Calculated properties

4H-SiC, Co_C, on the 2a site with 4 Si neighbours at a mean 1.89 Å
functional: HSE06
closest cobalt–carbon distance, charge state -1: 2.04 Å
cobalt displacement from the lattice site in the -1 charge state: 1.60 Å

H_i near the Al2O3/GaN(0001) interface, 3.7 Å into the amorphous Al2O3 from interface 1, the Ga face, (0001), of GaN against Al2O3, bonded to 1 O at charge +1, bonded to 1 Al at charge -1, Fermi level at the VBM of GaN, against H2 molecules
functional: HISS
remark: one site in one model; not checked against measurements
E_f (q = 0): 2.49 eV
E_f (q = -1): 3.88 eV